Q: What does DFT (PBE) give for CoNbF6 (Fm-3m)?
A: The density is 3.35 g/cm³, the energy above competing phases is 90 meV/atom and the cohesive energy is 4.94 eV/atom.

Q: What does r²SCAN+U give for the lithium vanadium oxide LiV2O5 (P2_1/m)?
A: The density is 2.96 g/cm³ and the energy above competing phases is 72 meV/atom.

Task: estimate the r²SCAN+rVV10 result for RbLiI2 (I-42d).
Answer: density 3.75 g/cm³, energy above competing phases 40 meV/atom and cohesive energy 2.85 eV/atom

Task: estimate the DFT (PBE) result for Cs2Hg2MnS4 (I-4).
Answer: density 4.17 g/cm³, energy above competing phases 80 meV/atom and cohesive energy 2.63 eV/atom

Q: What does r²SCAN+U give for the nickel fluoride NiF3 (C2/c)?
A: The density is 4.50 g/cm³, the energy above competing phases is 18 meV/atom and the states at Fermi level is 0.03 per eV per atom.

Q: What does r²SCAN+rVV10 give for Li5Pd6In5 (P-1)?
A: The density is 8.00 g/cm³, the cohesive energy is 3.52 eV/atom and the states at Fermi level is 0.307 per eV per atom.

Q: What does r²SCAN+U give for Cl5Fe2ORb (P-1)?
A: The density is 2.68 g/cm³ and the energy above competing phases is 27 meV/atom.

Task: estimate the DFT (r2SCAN) result for GdPd6Ag (P4/mmm).
Answer: density 11.39 g/cm³, energy above competing phases 23 meV/atom and states at Fermi level 0.82 per eV per atom

Task: estimate the DFT (PBE) result for Ba2SrAs2 (P-3m1).
Answer: density 4.61 g/cm³ and cohesive energy 3.33 eV/atom

Task: estimate the DFT (r2SCAN) result for pyrite-type RuS2.
Answer: density 6.14 g/cm³, energy above competing phases -413 meV/atom and cohesive energy 4.77 eV/atom
Experiment gives it a density of 6.23 g/cm³ (laurite, calculated from X-ray cell) and a cohesive energy of 4.88 eV per atom.

Q: What does DFT (r2SCAN) give for NbMnP (P-62m)?
A: The density is 7.28 g/cm³, the cohesive energy is 5.18 eV/atom and the states at Fermi level is 0.436 per eV per atom.

Task: estimate the DFT (r2SCAN) result for BLiO3Pb (P3).
Answer: density 5.12 g/cm³, energy above competing phases 44 meV/atom and cohesive energy 5.26 eV/atom

Task: estimate the DFT (PBE) result for CrAlP2 (I-42d).
Answer: density 2.88 g/cm³, energy above competing phases 400 meV/atom, cohesive energy 3.82 eV/atom and states at Fermi level 0.36 per eV per atom

Q: What does DFT (r2SCAN) give for Ba3LaRu2O9 (P63/mmc)?
A: The density is 6.39 g/cm³, the energy above competing phases is -3 meV/atom and the cohesive energy is 5.67 eV/atom.

Q: What does r²SCAN+U give for Li2FeSiO4 (Pmn21)?
A: The density is 3.27 g/cm³ and the energy above competing phases is -24 meV/atom.

Q: What does r²SCAN+U give for the chromium molybdenum oxide CrMoO4 (Cmmm)?
A: The density is 5.54 g/cm³ and the energy above competing phases is -22 meV/atom.

Task: estimate the DFT (r2SCAN) result for AsFSr2 (Cmcm).
Answer: density 4.31 g/cm³, energy above competing phases -3 meV/atom and cohesive energy 4.27 eV/atom

Task: estimate the DFT (r2SCAN) result for the Cs-Ga-Pb compound Cs3GaPb4 (Cmcm).
Answer: density 5.45 g/cm³ and cohesive energy 2.32 eV/atom

Q: What does r²SCAN+rVV10 give for TiMoBr6 (F222)?
A: The density is 4.63 g/cm³, the energy above competing phases is 32 meV/atom and the cohesive energy is 3.57 eV/atom.

Q: What does DFT (r2SCAN) give for the nickel titanium fluoride NiTiF6 (R-3)?
A: The density is 3.65 g/cm³, the energy above competing phases is -45 meV/atom and the cohesive energy is 4.98 eV/atom.

Task: estimate the r²SCAN+rVV10 result for AlH3O3 (P1).
Answer: density 2.60 g/cm³, energy above competing phases 24 meV/atom and cohesive energy 4.66 eV/atom
Measurements on it find a density of 2.42 g/cm³ (nordstrandite). Measurements on AlH3O3 (P21/c) find a cohesive energy of 716.42 kcal/mol (enthalpy of atomisation at 298.15 K).

Q: What does r²SCAN+rVV10 give for the barium strontium telluride Ba2SrTe4 (C2/m)?
A: The density is 4.99 g/cm³, the energy above competing phases is 132 meV/atom and the cohesive energy is 4.01 eV/atom.

Q: What does DFT (r2SCAN) give for the iron molybdenum iodide FeMoI5 (Cmme)?
A: The density is 4.48 g/cm³, the energy above competing phases is 14 meV/atom and the cohesive energy is 2.75 eV/atom.

Task: estimate the DFT (r2SCAN) result for the cesium manganese iron fluoride CsMnFe2F9 (Cmmm).
Answer: density 4.04 g/cm³, energy above competing phases 1 meV/atom, cohesive energy 4.43 eV/atom and states at Fermi level 0.15 per eV per atom

Task: estimate the DFT (r2SCAN) result for NaInSe2 (R-3m).
Answer: density 5.10 g/cm³, energy above competing phases -45 meV/atom and cohesive energy 3.14 eV/atom

Task: estimate the DFT (r2SCAN) result for the Li-Hf-Pt-In compound LiHfPtIn (F-43m).
Answer: density 12.14 g/cm³, energy above competing phases -30 meV/atom and cohesive energy 4.83 eV/atom

Task: estimate the DFT (r2SCAN) result for K4O7P2 (Amm2).
Answer: density 2.42 g/cm³ and cohesive energy 4.68 eV/atom
Experimentally, K4O7P2 (phase not stated) has a density of 2.33 g/cm³.

Task: estimate the r²SCAN+rVV10 result for PdF2-type F2Zn.
Answer: density 5.51 g/cm³, energy above competing phases 22 meV/atom and cohesive energy 3.75 eV/atom
Experiment gives F2Zn (P42/mnm) a density of 5 g/cm³ (298 K) and a cohesive energy of 244.8 kcal/mol (experimental atomization energy per formula unit).

Task: estimate the DFT (r2SCAN) result for CdMn2O4 (I41/a).
Answer: density 5.74 g/cm³ and cohesive energy 4.56 eV/atom
When CdMn2O4 (I41/amd) is measured, the density is 5520 kg/m³, or 5.52 g/cm³.

Q: What does r²SCAN+rVV10 give for the copper aluminum sulfide Cu3AlS4 (I-42m)?
A: The density is 4.06 g/cm³, the energy above competing phases is 5 meV/atom, the cohesive energy is 4.18 eV/atom and the states at Fermi level is 0.78 per eV per atom.

Task: estimate the r²SCAN+rVV10 result for the potassium barium gold antimonide KBaAu2Sb2 (P-3m1).
Answer: density 7.25 g/cm³, energy above competing phases 9 meV/atom, cohesive energy 3.47 eV/atom and states at Fermi level 0.24 per eV per atom

Task: estimate the r²SCAN+U result for beta-FeNaO2.
Answer: density 3.39 g/cm³
When FeNaO2 (Pna21) is measured, the density is 3.36 g/cm³ (β, orthorhombic, calculated from X-ray cell).